Computed values

## Nb-W-Mo compound Nb2WMo4 (R3m, No. 160), tantalum substitutional on niobium (site 1 of 2), 1 in 8
r2SCAN meta-GGA results
density of states within about 0.4 eV of the Fermi level: 0.478 states/eV per atom

## Sc-Ti-Cu-Al compound ScTiCu4Al2 (I4_1/amd, No. 141)
MACE-MPA-0 (machine-learned potential) results
shear modulus (Hill average): 61.30 GPa
Young's modulus (Hill average): 157.4 GPa
elastic constant C11: 169.9 GPa
elastic constant C12: 93.99 GPa
elastic constant C13: 100.4 GPa
elastic constant C33: 161.8 GPa

## Ti8N4O (P-4m2, No. 115), phosphorus substitutional on nitrogen (site 2 of 3), 1 in 8
PET-OMat-S (machine-learned potential) results
substitution energy: 3.4 eV

## tungsten tin sulfide (W4SnS10) (Cm, No. 8), 2D form, 1 layer
rev-vdW-DF2 results
ionization potential: 5.7 eV